[revPBE] Pd3V [Pm-3m, #221]: net magnetic moment μ = 0.32 Bohr magnetons per atom
[PBEsol] PbGaV6 [Pm-3, #200]: net magnetic moment μ = 0.22 Bohr magnetons per atom
[WC] Co2W [Fd-3m, #227] (remark: doubtful: the smearing may have much effect on the result): net magnetic moment μ = 0.00 Bohr magnetons per atom
[PBEsol] Ni2Pd3Co [Amm2, #38], +3% (001) biaxial strain, out-of-plane dimension fixed: net magnetic moment μ = 0.74 Bohr magnetons per atom
[PBE] LaMnGe2 [I41/amd]: net magnetic moment μ = 0.00 Bohr magnetons per atom
[rSCAN] L12 Ni3Fe [Pm-3m, #221]: net magnetic moment μ = 1.31 Bohr magnetons per atom [lab value: saturation moment per atom = 1.2 μB (Cu3Au type, ordered, approximate)]
[PBE] Ni9Fe2Mn [P4/mmm, #123], (110) biaxial strain, ε = +3%: net magnetic moment μ = 1.20 Bohr magnetons per atom
[LDA] CrInO3 [R3c, #161], (11-20) biaxial strain, ε = -1%: net magnetic moment μ = 0.60 Bohr magnetons per atom
[r²SCAN] FeCa2Ge2O7 [P-42_1m, #113]: net magnetic moment μ = 0.00 Bohr magnetons per atom
[PBEsol] Zr2VWSe8, sheet, +1.2% biaxial strain in its plane (remark: not the ground state; doubtful): net magnetic moment μ = 0.16 Bohr magnetons per atom
[PBEsol] Al2Co4NbTi [R-3m, #166]: net magnetic moment μ = 0.38 Bohr magnetons per atom
[PBE] nickel(II) chromate [Cmcm, #63]: net magnetic moment μ = 0.33 Bohr magnetons per atom